Computed values

vdW-DF2 run on MoReSe4, two-dimensional structure finished: density of states within about 0.2 eV of the Fermi level = 0.543 states/eV per atom